DFT results

orthorhombic PdAu2In3 (No. 65), -3% biaxial strain parallel to (100) by r²SCAN → density of electronic states g(E) within roughly 0.4 eV on either side of the Fermi level 0.350 states/eV per atom, average in-plane normal stress (+ tensile, − compressive) -3.724 GPa
orthorhombic TiVSi2 (No. 25), -1.2% biaxial strain parallel to (010) by r²SCAN → density of electronic states g(E) within roughly 0.4 eV on either side of the Fermi level 0.630 states/eV per atom, strain-induced change in total energy 2.107 meV/atom, average in-plane normal stress (+ tensile, − compressive) -2.013 GPa